Simulation summary

AgCaSb [Pnma]
functional: time-dependent r2SCAN
position of the main maximum of −Im(1/ε) in TD-DFT: 13.6 eV

RbBiSiS4 [P21/c]
functional: time-dependent r2SCAN
position of the main maximum of −Im(1/ε) in TD-DFT: 18.3 eV

CsCl-type AlGd
functional: time-dependent r2SCAN
position of the main maximum of −Im(1/ε) in TD-DFT: 14.2 eV

CSi₃ [P4̄m2]
functional: time-dependent r2SCAN
position of the main maximum of −Im(1/ε) in TD-DFT: 19.0 eV

DyRh₂Si₂ [P4/nmm]
functional: time-dependent r2SCAN
position of the main maximum of −Im(1/ε) in TD-DFT: 20.0 eV

B₄CrGd [Pbam]
functional: time-dependent r2SCAN
position of the main maximum of −Im(1/ε) in TD-DFT: 21.1 eV

half-Heusler AlLiSi
functional: time-dependent LDA
position of the main maximum of −Im(1/ε) in TD-DFT: 14.7 eV

CuNi₄S₈ [F4̄3m]
functional: time-dependent r2SCAN
position of the main maximum of −Im(1/ε) in TD-DFT: 22.6 eV

B2 FeV
functional: time-dependent r2SCAN
position of the main maximum of −Im(1/ε) in TD-DFT: 23.7 eV

MgS₈V₄ [F4̄3m]
functional: time-dependent LDA
position of the main maximum of −Im(1/ε) in TD-DFT: 21.5 eV

CoCrGe [P6₃/mmc]
functional: time-dependent r2SCAN
position of the main maximum of −Im(1/ε) in TD-DFT: 21.7 eV

MoFe2B4 [Immm]
functional: time-dependent r2SCAN
position of the main maximum of −Im(1/ε) in TD-DFT: 26.0 eV

CaGeO3 perovskite [Pnma]
functional: time-dependent r2SCAN
position of the main maximum of −Im(1/ε) in TD-DFT: 35.3 eV

post-perovskite calcium iridate
functional: time-dependent r2SCAN
position of the main maximum of −Im(1/ε) in TD-DFT: 37.0 eV

Al₈Zn [I4/mmm]
functional: time-dependent r2SCAN
position of the main maximum of −Im(1/ε) in TD-DFT: 15.5 eV

iron disilicide (FeSi₂) [Cmce]
functional: time-dependent r2SCAN
position of the main maximum of −Im(1/ε) in TD-DFT: 21.6 eV

CNTh₂ [R3̄m]
functional: time-dependent r2SCAN
position of the main maximum of −Im(1/ε) in TD-DFT: 31.8 eV

dipotassium hexachlororuthenate (K₂RuCl₆) [C2/m]
functional: time-dependent r2SCAN
position of the main maximum of −Im(1/ε) in TD-DFT: 23.9 eV

rock-salt BaS [Fm-3m]
functional: time-dependent LDA
position of the main maximum of −Im(1/ε) in TD-DFT: 24.1 eV

Lu3Co11B4 [P6/mmm]
functional: time-dependent r2SCAN
position of the main maximum of −Im(1/ε) in TD-DFT: 21.5 eV

B₃CoFe [Cmcm]
functional: time-dependent r2SCAN
position of the main maximum of −Im(1/ε) in TD-DFT: 24.7 eV

GdOPRu [P4/nmm]
functional: time-dependent r2SCAN
position of the main maximum of −Im(1/ε) in TD-DFT: 19.8 eV

ferrous thiocyanate (Fe(SCN)₂) [C2/m]
functional: time-dependent r2SCAN
position of the main maximum of −Im(1/ε) in TD-DFT: 20.2 eV

HfMoP [P6̄2m]
functional: time-dependent r2SCAN
position of the main maximum of −Im(1/ε) in TD-DFT: 22.3 eV

B₂MnTi₂ [P4/mbm]
functional: time-dependent r2SCAN
position of the main maximum of −Im(1/ε) in TD-DFT: 22.8 eV

C₂GaNb₅ [Immm]
functional: time-dependent r2SCAN
position of the main maximum of −Im(1/ε) in TD-DFT: 21.7 eV

Cu₃Mg₂O₆Sb [R3̄c]
functional: time-dependent r2SCAN
position of the main maximum of −Im(1/ε) in TD-DFT: 22.5 eV

B₄GdHf [P6/mmm]
functional: time-dependent r2SCAN
position of the main maximum of −Im(1/ε) in TD-DFT: 20.9 eV

Al₅CuTi₂ [Pbam]
functional: time-dependent r2SCAN
position of the main maximum of −Im(1/ε) in TD-DFT: 16.9 eV

N₆Zr₅ [C2/m]
functional: time-dependent r2SCAN
position of the main maximum of −Im(1/ε) in TD-DFT: 22.1 eV

Pt₁₂SmTh₃ [P4/mmm]
functional: time-dependent r2SCAN
position of the main maximum of −Im(1/ε) in TD-DFT: 33.0 eV

FeMn [Pm3̄m]
functional: time-dependent r2SCAN
position of the main maximum of −Im(1/ε) in TD-DFT: 23.0 eV